compound	space group	theory	D_calc [g/cc]	mean NN distance [Å]	cell length a [Å]	cell parameter along the b axis [Å]	c-axis lattice parameter [Å]	β (conventional cell) [degrees]
Ca6SeTe4S	C2/m, #12	r2SCAN	3.985	3.025	7.612	13.20	7.611	110.0